Simulation summary

crystal, case, functional, remark, result
formation of [Sn(C2H3O2)(H2O)3]⁺ from [Sn(H2O)5]²⁺ and C2H3O2⁻ with release of 2 H2O in aqueous solution, "ligand, in any protonation state: acetate", PBE0-D3(BJ)/SMD//B3LYP-D4 with 12 explicit outer waters, the same calculation in ωB97M-V/SMD missed its lab check; the method's mean absolute error on like measurements is 2.2 log units, log10 of the binding constant at 25 °C 2.6
SO4²⁻ binding to [Al(H2O)6]³⁺ in water to give [Al(SO4)(H2O)5]⁺ with release of H2O, "ligand, in any protonation state: sulfate", r²SCAN-D4/SMD//B3LYP-D4 with no outer waters, the same calculation in ωB97M-V/SMD missed its lab check; the method's mean absolute error on like measurements is 8.8 log units, log10 of the binding constant at 25 °C 18.6
complex-formation equilibrium In(C6H4O2)(H2O)4⁺ + C6H4O2²⁻ = In(C6H4O2)2(H2O)2⁻ + 2 H2O in aqueous medium, "ligand, in any protonation state: catecholate", ωB97M-V/SMD//B3LYP-D4 with 12 explicit outer waters, this method missed its lab check; the method's mean absolute error on like measurements is 1.8 log units, log10 of the binding constant at 25 °C 15.0; standard Gibbs energy of reaction at 25 °C -85.7 kJ/mol
conversion of [Cd(H2O)7]²⁺ to [Cd(C3H4N2)(H2O)5]²⁺ in water with uptake of one C3H4N2 and loss of 2 H2O, "ligand, in any protonation state: imidazole", PBE0-D3(BJ)/SMD//B3LYP-D4 with 12 explicit outer waters, the same calculation in ωB97M-V/SMD missed its lab check; the method's mean absolute error on like measurements is 2.2 log units, log10 of the binding constant at 25 °C 7.1